Calculated properties

Within HSE06+D3, NaLiCdSnS4 (space group Pc) (element: H) is found to have an avg. E_bind per interstitial H atom of -0.74 eV, a relative volume change on filling with hydrogen of 2.0 % and a calculated bandgap of the H-filled structure of 2.06 eV.
Within r2SCAN meta-GGA, Nb8Al7MgSr15KO48 (space group #160) (element: H) is found to have an avg. E_bind per interstitial H atom of 1.58 eV, a relative volume change on filling with hydrogen of 0.3 % and a number of H atoms inserted per formula unit of 1.